crystal & symmetry & functional & result \\
\hline
K3Bi2O2F5 & P4/nmm & DD-r²SCANH with spin-orbit coupling & calculated band gap 5.97 eV \\
CmAu$_{2}$Ge$_{2}$ & P2$_{1}$/m & PBEsol & energy to lift an f electron into the empty bands, in the Hubbard-I limit 4.2 eV \\
KVOF3 & Pc & r²SCAN+rVV10 & calculated band gap 2.19 eV \\
AuTa$_{5}$AsN$_{3}$ & P3m1 & r²SCAN & net magnetic moment 0.00 μB/atom \\
bismuth magnesium titanate (Bi$_{2}$MgTiO$_{6}$) & R3 & r²SCAN & density 7.72 g/cm³; energy above competing phases 14 meV/atom; cohesive energy 5.05 eV/atom \\
CsZrVF$_{7}$ & Cmcm & r²SCAN & volume 15.7 Å³/atom \\
ruthenium(IV) oxide (RuO$_{2}$) & P4$_{2}$/mnm & PBE, unrelaxed & mean altermagnetic splitting in PBE 0.000 eV; largest altermagnetic splitting in PBE 0.00 eV; spin polarisation of a current along its best direction in PBE 0.0 %; largest site moment in PBE 0.00 μB \\
RbCrI3 & P-1 & r²SCAN+rVV10 & formation energy -1.01 eV/atom \\
Ca2CoOsSi2 & P-4m2 & r²SCAN & formation energy -0.52 eV/atom \\
Ta$_{4}$WAl$_{3}$B & P-31m & PBE & formation energy -0.38 eV/atom \\
NH4SiBr3 & R3c & r²SCAN+rVV10 & formation energy -0.52 eV/atom \\
SrMn2NiAs2 & P2/c & r²SCAN & volume 18.8 Å³/atom \\
CsNaAg$_{4}$Te$_{3}$ & P4/mmm & PBE & net magnetic moment 0.00 μB/atom \\
Li$_{2}$AgBi & F-43m & r²SCAN & net magnetic moment 0.00 μB/atom \\
MnRuP & P-62m & PBE & net magnetic moment 0.00 μB/atom \\
Cd3GaSb3 & Pca21 & r²SCAN+rVV10 & density 6.51 g/cm³; energy above competing phases 45 meV/atom; cohesive energy 2.26 eV/atom; states at Fermi level 0.12 per eV per atom \\
NiMnF$_{4}$ & I4/mcm & r²SCAN+U & formation energy -2.54 eV/atom \\
Cs2TlWBr6 & Fm-3m & r²SCAN+rVV10 & density 5.16 g/cm³; cohesive energy 3.33 eV/atom \\
CoSi$_{2}$O$_{5}$ & Cccm & r²SCAN+U & density 2.77 g/cm³; energy above competing phases 35 meV/atom \\
sodium borohydride (NaBH$_{4}$) & Ama2 & r²SCAN & volume 10.1 Å³/atom \\
LiCa$_{2}$FeN$_{2}$ & P4$_{2}$/mnm & r²SCAN & largest atomic moment 2.41 μB; magnetisation 0.00 T; lead of parallel spins over the best other order -1 meV per magnetic atom \\
WMnP & Pnma & r²SCAN & formation energy -0.31 eV/atom \\
Na$_{2}$Ni$_{3}$RuO$_{8}$ & C2/m & r²SCAN+U & density 4.59 g/cm³; energy above competing phases 55 meV/atom \\
NiBe$_{4}$Al & F-43m & r²SCAN & volume 9.0 Å³/atom \\
K$_{2}$NaOsO$_{6}$ & Fm-3m & r²SCAN & formation energy -1.38 eV/atom \\
MnFeNiAs & Cmcm & r²SCAN & volume 13.6 Å³/atom \\
NaNdS$_{2}$ & R-3m & r²SCAN+rVV10 & formation energy -2.10 eV/atom \\
SrBe$_{2}$N$_{2}$ & P4/mbm & HSE06 & calculated least direct gap 1.92 eV \\
BaAuPb & P6$_{3}$/mmc & r²SCAN & volume 31.3 Å³/atom \\
MgBeH$_{3}$F$_{7}$ & P3 & r²SCAN+rVV10 & exfoliation energy 14.5 meV/Å² \\
U2WC3 & P-3m1 & r²SCAN & volume 13.1 Å³/atom \\
Li$_{4}$MgReO$_{6}$ & C2 & r²SCAN & formation energy -2.23 eV/atom \\